Calculated properties

* Pt_Si near the interface of HfO2/SiO2 on Si0.75Ge0.25(001) strained to Si, distance into Si0.75Ge0.25 from interface 1: 3.1 Å (upper (001) face of Si0.75Ge0.25, SiO2 overlayer): TASK (remark: one site in one model; shallow levels aren't counted) stable charge state at the VBM of Si0.75Ge0.25 0.00 e, lowest-energy charge state with the Fermi level at the Si0.75Ge0.25 CBM -2 e
* S on Si's site near the interface of pseudomorphic Si0.75Ge0.25 on Si(001), 2.1 Å into the Si0.75Ge0.25 from interface 1, at a site bonded to 4 Si: TASK (remark: one site in one model; shallow levels aren't counted) stable charge state at the VBM of Si0.75Ge0.25 2 e, lowest-energy charge state with the Fermi level at the Si0.75Ge0.25 CBM 0.00 e